Calculated properties

Crystal	Symmetry	Theory	Elastic stiffness constant C33 [GPa]	Elastic stiffness constant C44 [GPa]	Poisson's ratio ν_H in the Hill approximation	Aggregate compressional wave velocity V_P [km s⁻¹]	Transverse sound velocity v_t of the polycrystalline aggregate [km s⁻¹]	Θ_D (elastic) [K]
AsGeTe2Zr2	#115	rVV10	60.65	57.98	0.278	4.088	2.268	264.3